{"formula": "Ba4PtPd", "sg": "C2/m", "xc": "GGA-PBEsol", "atomic volume [Å³ per atom]": 42.9}
{"formula": "CdIn2S4 (cadmium thioindate)", "sg": "I-42m", "case": "+1.5% shear deformation between [001] and [100]", "xc": "PBE0+SOC", "calculated minimum direct band gap [eV]": 2.998, "experiment": "unstrained CdIn2S4 (Fd-3m): smallest direct gap = 2.62 eV (300 K, absorption)"}
{"formula": "chalcopyrite LiInTe2", "sg": "I-42d", "case": "+2.4% biaxial strain in the (110) plane", "xc": "r2SCAN+D3(BJ)", "lowest optical phonon frequency at Γ (imaginary shown as negative) [1/cm]": 45.03, "average electronic part of the relative permittivity": 6.442, "static refractive index n(0) averaged over directions": 2.538}
{"formula": "K6Au2Se3S", "sg": "R3", "xc": "PET-OMAD-S (machine-learned potential)", "polycrystalline transverse sound velocity [km s⁻¹]": 1.398, "Debye characteristic temperature from elastic data [K]": 145.1}
{"formula": "Fe2NiRu5", "sg": "I4/mmm", "xc": "r²SCAN", "remark": "without LO-TO splitting", "highest-frequency Γ mode without LO–TO splitting [1/cm]": 248}
{"formula": "AgAuCuSbTe4", "sg": "P222", "xc": "PBEsol+D3(BJ)", "atomic volume [Å³ per atom]": 24.3}
{"formula": "TlGaPAs", "sg": "R3m", "case": "constrained to the InGaPAs lattice", "xc": "PBEsol+D3(BJ)", "DOS near E_F (about ±0.2 eV) [states/eV per atom]": 0.033}
{"formula": "ZrPt2S2Se4", "sg": "C2/m", "xc": "r2SCAN+rVV10", "average electron effective mass [m₀]": 0.87}